Computed values

According to r2SCAN, RbLiP2O6 (Fdd2) has a Rb 4p orbital occupancy per atom of 6.0, a rubidium 4p band centre (filled states only, valence band top at zero) of -8.07 eV, a P 3p orbital occupancy per atom of 1.2, a phosphorus 3p band centre (filled states only, valence band top at zero) of -5.31 eV, an O 2p orbital occupancy per atom of 5.1 and an oxygen 2p band centre (filled states only, valence band top at zero) of -2.55 eV.

At the r2SCAN level, Ti2Pd9Zn (P4/mmm, tetragonal) shows a Ti 3d orbital occupancy per atom of 2.7, an occupied Ti 3d band center relative to the Fermi level of -2.54 eV, a Pd 4d orbital occupancy per atom of 9.3, an occupied Pd 4d band center relative to the Fermi level of -2.95 eV, a Zn 3d orbital occupancy per atom of 10 and an occupied Zn 3d band center relative to the Fermi level of -6.91 eV.

According to r2SCAN, Cu2Ge2As3P (C2, monoclinic) has a Cu 3d orbital occupancy per atom of 9.6, an occupied Cu 3d band center relative to the Fermi level of -3.08 eV, a Ge 4s orbital occupancy per atom of 1.4, an occupied Ge 4s band center relative to the Fermi level of -9.32 eV, a Ge 4p orbital occupancy per atom of 2.4 and an As 4s orbital occupancy per atom of 1.7.

According to r2SCAN+rVV10, Na2Ca3PaTe6 (C2/m, monoclinic) has a Pa 6d orbital occupancy per atom of 2.5, a Pa 5f orbital occupancy per atom of 1.9, a protactinium 5f band centre (filled states only, valence band top at zero) of -0.70 eV, a Te 5s orbital occupancy per atom of 1.8, a tellurium 5s band centre (filled states only, valence band top at zero) of -10.72 eV and a Te 5p orbital occupancy per atom of 5.0.

According to r2SCAN+rVV10, C16H13ClOS (Cc, monoclinic) has a S 3p orbital occupancy per atom of 3.8, a sulfur 3p band centre (filled states only, valence band top at zero) of -3.07 eV, a Cl 3p orbital occupancy per atom of 5.1 and a chlorine 3p band centre (filled states only, valence band top at zero) of -4.10 eV.

At the r2SCAN level, CaCoGe3 (I4mm, tetragonal) shows a Co 3d orbital occupancy per atom of 8.1, an occupied Co 3d band center relative to the Fermi level of -1.71 eV, a Ge 4s orbital occupancy per atom of 1.5, an occupied Ge 4s band center relative to the Fermi level of -8.39 eV, a Ge 4p orbital occupancy per atom of 2.9 and an occupied Ge 4p band center relative to the Fermi level of -3.31 eV.

According to r2SCAN, RbK2CmV2O8 (P-3m1, trigonal) has a Rb 4p orbital occupancy per atom of 6.0, a rubidium 4p band centre (filled states only, valence band top at zero) of -9.42 eV, a K 3p orbital occupancy per atom of 6.0, a potassium 3p band centre (filled states only, valence band top at zero) of -12.46 eV, a per-atom curium 6d orbital population (occupied states) of 1.2 and a centre of the filled Cm 6d band with respect to the valence band maximum of -3.32 eV.

At the r2SCAN+U level, Cd2FeGeO4 (P1, triclinic) shows a Ge 4p orbital occupancy per atom of 1.0, a germanium 4p band centre (filled states only, valence band top at zero) of -6.10 eV, an O 2p orbital occupancy per atom of 5.2 and an oxygen 2p band centre (filled states only, valence band top at zero) of -4.58 eV.

According to r2SCAN, TlGd(PO4)2 (I-4m2) has a Gd 4f orbital occupancy per atom of 7.1, a gadolinium 4f band centre (filled states only, valence band top at zero) of -1.78 eV, a P 3p orbital occupancy per atom of 1.0, a phosphorus 3p band centre (filled states only, valence band top at zero) of -4.81 eV, an O 2p orbital occupancy per atom of 5.0 and an oxygen 2p band centre (filled states only, valence band top at zero) of -2.53 eV.

According to r2SCAN, CoPd4Au (Pmmm, orthorhombic) has a Co 3d orbital occupancy per atom of 7.5, an occupied Co 3d band center relative to the Fermi level of -2.80 eV, a Pd 4d orbital occupancy per atom of 9.4, an occupied Pd 4d band center relative to the Fermi level of -2.52 eV, an Au 5d orbital occupancy per atom of 9.7 and an occupied Au 5d band center relative to the Fermi level of -4.14 eV.

At the r2SCAN+rVV10 level, C10H6N6O3 (P-1, triclinic) shows a C 2p orbital occupancy per atom of 2.6, a carbon 2p band centre (filled states only, valence band top at zero) of -4.96 eV, a H 1s orbital occupancy per atom of 0.7, a hydrogen 1s band centre (filled states only, valence band top at zero) of -6.10 eV, an O 2p orbital occupancy per atom of 4.4 and an oxygen 2p band centre (filled states only, valence band top at zero) of -3.40 eV.

According to r2SCAN, RhPd2AgIn4 (R-3m, rhombohedral) has a Rh 4d orbital occupancy per atom of 8.6, an occupied Rh 4d band center relative to the Fermi level of -2.31 eV, a Pd 4d orbital occupancy per atom of 9.4, an occupied Pd 4d band center relative to the Fermi level of -3.39 eV, an Ag 4d orbital occupancy per atom of 9.8 and an occupied Ag 4d band center relative to the Fermi level of -5.76 eV.

According to r2SCAN, ScPdCuSn (F-43m, cubic) has a Sc 3d orbital occupancy per atom of 1.9, an occupied Sc 3d band center relative to the Fermi level of -2.36 eV, a Pd 4d orbital occupancy per atom of 9.4, an occupied Pd 4d band center relative to the Fermi level of -3.61 eV, a Cu 3d orbital occupancy per atom of 9.8 and an occupied Cu 3d band center relative to the Fermi level of -3.35 eV.

According to r2SCAN, Pd14AuSn (Amm2, orthorhombic) has a Sn 5p orbital occupancy per atom of 2.5 and an occupied Sn 5p band center relative to the Fermi level of -4.41 eV.

According to r2SCAN+rVV10, LaAtBr (Cmcm) has a La 5d orbital occupancy per atom of 2.1, a La 4f orbital occupancy per atom of 0.2, an occupied La 4f band center relative to the Fermi level of -3.10 eV, an At 6p orbital occupancy per atom of 5.1, an occupied At 6p band center relative to the Fermi level of -3.93 eV and a Br 4p orbital occupancy per atom of 5.3.

According to r2SCAN, Y3Ni4P4 (Immm) has an Y 4d orbital occupancy per atom of 2.3, an occupied Y 4d band center relative to the Fermi level of -3.15 eV, a Ni 3d orbital occupancy per atom of 8.9, an occupied Ni 3d band center relative to the Fermi level of -2.29 eV, a P 3p orbital occupancy per atom of 3.8 and an occupied P 3p band center relative to the Fermi level of -4.54 eV.

At the r2SCAN+rVV10 level, Cs2TeS4 (C2/m, monoclinic) shows a Cs 5p orbital occupancy per atom of 6.0, a cesium 5p band centre (filled states only, valence band top at zero) of -8.30 eV, a Te 5s orbital occupancy per atom of 1.9, a tellurium 5s band centre (filled states only, valence band top at zero) of -10.62 eV, a Te 5p orbital occupancy per atom of 3.7 and a tellurium 5p band centre (filled states only, valence band top at zero) of -2.77 eV.

At the r2SCAN+rVV10 level, C8H7F3O6PbS (P-1) shows a C 2p orbital occupancy per atom of 2.6, a carbon 2p band centre (filled states only, valence band top at zero) of -5.55 eV, an O 2p orbital occupancy per atom of 4.8, an oxygen 2p band centre (filled states only, valence band top at zero) of -4.10 eV, a S 3p orbital occupancy per atom of 1.4 and a sulfur 3p band centre (filled states only, valence band top at zero) of -7.12 eV.

At the r2SCAN level, La5Sc4Ag4 (I4/m, tetragonal) shows a La 5d orbital occupancy per atom of 2.4, an occupied La 5d band center relative to the Fermi level of -1.22 eV, a La 4f orbital occupancy per atom of 0.1, an occupied La 4f band center relative to the Fermi level of -1.14 eV, a Sc 3d orbital occupancy per atom of 1.8 and an occupied Sc 3d band center relative to the Fermi level of -1.02 eV.

According to r2SCAN, TaCoAl2 (P4/mmm) has a Ta 5d orbital occupancy per atom of 4.2, an occupied Ta 5d band center relative to the Fermi level of -2.41 eV, a Co 3d orbital occupancy per atom of 8.1, an occupied Co 3d band center relative to the Fermi level of -2.01 eV, an Al 3p orbital occupancy per atom of 2.3 and an occupied Al 3p band center relative to the Fermi level of -4.07 eV.

According to r2SCAN, Sr3Ag2In3 (Cmcm, orthorhombic) has an Ag 4d orbital occupancy per atom of 9.8, an occupied Ag 4d band center relative to the Fermi level of -4.94 eV, an In 5s orbital occupancy per atom of 1.5, an occupied In 5s band center relative to the Fermi level of -5.39 eV, an In 5p orbital occupancy per atom of 2.8 and an occupied In 5p band center relative to the Fermi level of -1.57 eV.

At the r2SCAN level, EuPt2H6 (P4/mmm, tetragonal) shows a H 1s orbital occupancy per atom of 1.1 and an occupied H 1s band center relative to the Fermi level of -6.17 eV.

According to r2SCAN, Sr5Au2 (C2/c) has an Au 5d orbital occupancy per atom of 9.9 and an occupied Au 5d band center relative to the Fermi level of -4.72 eV.

According to r2SCAN, VCo4Pt (P6/mmm, hexagonal) has a V 3d orbital occupancy per atom of 3.9, an occupied V 3d band center relative to the Fermi level of -2.54 eV, a Co 3d orbital occupancy per atom of 7.7, an occupied Co 3d band center relative to the Fermi level of -2.87 eV, a Pt 5d orbital occupancy per atom of 9.0 and an occupied Pt 5d band center relative to the Fermi level of -4.41 eV.